According to HSE06, an Al interstitial in tetragonal barium titanate (remark: the perfect host is probably unstable at 0 K) has a nearest-neighbor Al-O distance (charge state +3) of 1.78 Å.